With HSE06-D3(BJ)//r2SCAN+rVV10 with a ωB97M-V cluster correction, we obtain for the etch step (*O)2SiF2 + CHF3(g) → (*O)SiF3 + *OCHF2 (CHF3 breaking the Si-O back bond; once the site has reacted with 1 HF) on amorphous SiO2 with 4.1 F per nm² (at the Si that starts bonded to F at 1.56, F at 1.57, O at 1.60 and O at 1.60 Å, whose 1.60 Å bond breaks, 1.45 nm² cell) (remark: not checked against measurements; one patch of a glass that a learned potential made; one site of one small amorphous model; the surface is metastable, as it has a lower form) an adsorption energy before reaction (negative if bound) of -0.29 eV and a reaction energy (from the separated reactants to the product) of -0.33 eV.

With HSE06-D3(BJ)//r2SCAN+rVV10, we obtain for the etch step (*Ge)2(*GeH)Ge(SH) + HF(g) → (*Ge)2GeF(SH) + *GeH2 (HF breaking the Ge-Ge dimer bond) on SH/H-terminated Ge(100)-(2×1), one SH and one H per dimer, with the SH groups all on one side of the row (at a site where one Ge atom starts bonded to S at 2.26, Ge at 2.45, Ge at 2.46, Ge at 2.50 Å, 1.28 nm² cell) (remark: not checked against measurements) an adsorption energy before reaction (negative if bound) of -0.44 eV and a reaction energy (from the separated reactants to the product) of -0.24 eV.